First-principles data

With DFT-r2SCAN, we obtain for the (100) face of Ga$_2$Al$_3$P$_5$ in C2 (thickness t = 12.9 Å) a specific surface energy of 1.71 J m⁻².
Calculations on a (101) film of CdO (about 10 Å thick) with WC yield a VBM depth below vacuum of 5.76 eV.
Calculations on the (110) face of MgTiIrAl in F$\bar{4}$3m (thickness t = 13.1 Å) with WC yield a vacuum work function of 4.10 eV.
Calculations on a phosphorus-for-sulfur substitution (next to 4 Zn) in Mg$_2$Zn$_3$S$_4$Se in I$\bar{4}$m2 (1-in-12 replacement) with DFT-r2SCAN yield a net spin magnetic moment per cell of 1 μB and a maximum site-projected spin moment of 0.335 μB.
Calculations on MgZnSe2 in Pmn21 with HSEsol yield an effective mass of electrons of 0.16 m0.
Calculations on the (110) face of Sn$_2$SSe$_2$Te in Imm2 (thickness t = 5.4 Å) with N12 (remark: doubtful: it includes the strain energy of another functional's geometry) yield a specific surface energy of 0.14 J m⁻².
Calculations on a neutral missing nitrogen atom (5-fold site) in Mg$_3$MnN$_3$ in Cmcm (vs. pure elements, 28 atoms/cell) with BEEF-vdW (remark: doubtful: it includes the strain energy of another functional's geometry) yield a formation energy E$_f$ of 2.59 eV.
With HSE12s, we obtain for the (11$\bar{2}$0) face of Co$_2$AgCu in R3m (thickness t = 7.8 Å) (remark: doubtful: the run may have ended in a false, metastable or unconverged electronic or spin state) a magnetization M of 1.07 μB/atom.